Simulation summary

HSE06 ΔSCF on r2SCAN geometries predicts that Li on Ga's site next to O on N's site in wurtzite GaN in P63mc (charge -1, atom: Li with 3 N at 2.00 to 2.01 Å and 1 O at 2.12 Å, part of the defect) (remark: such values missed their lab check, which had only other elements) has a Li 1s BE shift referenced to the lithium-on-gallium defect with charge -2 of 0.96 eV.